Q: What does HSE06 hybrid DFT give for the (010) surface of VRh5 (Cmmm) (16.9 Å film) (remark: doubtful: it includes the strain energy of another functional's geometry)?
A: The specific surface energy is 2.32 J/m^2.

Task: estimate the rev-vdW-DF2 result for PbSr₂(110) (No. 62) (9.1 Å film) (remark: doubtful: it includes the strain energy of another functional's geometry).
Answer: specific surface energy 0.67 J/m^2

Q: What does r2SCAN meta-GGA give for GaZn₂Hf₂(100) (No. 65) (10.5 Å film)?
A: The specific surface energy is 1.95 J/m^2.

Task: estimate the r2SCAN meta-GGA result for the (110) surface of Rb2IrO2F4 (C2/m) (15.5 Å film).
Answer: specific surface energy 0.25 J/m^2